Calculated properties

Na5Al3F14 (P4/mnc), (101) surface, ending in F over F and F, from the bulk band edges by HSE06 -> E_vac − E_VBM 10.52 eV
smithsonite (ZnCO₃) (#167), chlorine substitutional on oxygen (Cl_O) by r2SCAN with HSE06 band edges -> transition level ε(+1/-1) measured from the VBM 3.90 eV, transition level ε(+1/-1) measured down from the CBM 1.93 eV
SrTeSe₂ (#6), sulfur substitutional on selenium (S_Se), 2c site (0.51, 0.25, 0.14), most favorable growth conditions for this defect by r2SCAN+rVV10 with HSE06 band edges -> formation energy at the VBM for charge state 0 0.13 eV
KHfS2F (P21/m) by r²SCAN -> volume 22.9 Å³ per atom
La2O3 (P-3m1), N migration by the vacancy mechanism, hexagonal, on O's site, paired with a vacancy of O, charge +1 by HSE06 -> migration barrier in the (0 0 1) plane 0.65 eV, highest solute-jump saddle-point energy E_sp 0.59 eV
LiTaO3, F migration by the interstitial mechanism, rhombohedral, charge -1 by RPA+ on r2SCAN's orbitals (remark: this method missed its lab check) -> activation energy for 3D migration 0.60 eV
YRu2Si2 (I4/mmm), (101) surface, ending in Si over Ru by r²SCAN -> direction-averaged surface stress (tensile positive) 1.7 N/m
BPAs (As content 36.9%) (#216), statistically disordered mixed crystal by HSE06 -> calculated fundamental gap including spin–orbit effects 1.85 eV, calculated band gap bowing parameter 0.10 eV